Simulation summary

Si (silicon), In_Si-Si_i, charge 0, spin 1/2, about Cs symmetry, nucleus: Si with 4 Si at 2.36 to 2.37 Å, 4.72 Å from the atom with the most spin by r²SCAN on HSE06 geometries (remark: probably depends on the cell's size) => net spin on the atom (in its Voronoi cell) 0.025 electrons
beta-silicon nitride, Sb_N defect, charge +1, spin 1/2, on the N site with 3 Si at a mean 1.74 Å, about Cs symmetry, nucleus: Si with 4 N at 1.68 to 1.96 Å, 2.61 Å from the atom with the most spin by HSE06 (remark: this charge is never the stable one) => net spin on the atom (in its Voronoi cell) 0.141 electrons, net s spin on the atom (in its PAW sphere) 0.001 electrons, net p spin on the atom (in its PAW sphere) 0.026 electrons, net d spin on the atom (in its PAW sphere) 0.021 electrons